{"compound": "ordered Nb₀.₂₅Ta₀.₇₅O₂", "space_group": "C2/m", "method": "PBEsol", "remark": "without LO-TO splitting", "highest phonon wavenumber at q = 0 (without LO–TO splitting) [1/cm]": 693}
{"compound": "AlBiO3", "space_group": "R-3", "method": "PBE+D3(BJ)", "remark": "without LO-TO splitting", "highest phonon wavenumber at q = 0 (without LO–TO splitting) [1/cm]": 706}